DFT results

formula & system & method & remark & quadrupole coupling C_Q of ¹⁷O [MHz] \\
\hline
low-density non-crystalline InGaZnO$_4$ (mass density 5.53 g/cm³) & O atom (bonded to 1 Ga and 2 Zn; 2.79 Å from the defect) at an O vacancy holding one H (charge +1; as H on metal; the missing O was bonded to 1 In and 2 Ga; nearest metals Ga at 1.8 Å, Ga at 1.8 Å, In at 2.2 Å, Zn at 3.4 Å and In at 3.4 Å) & HSE06 on r2SCAN geometries & such values missed their lab check; a learned potential made the glass & 5.56 \\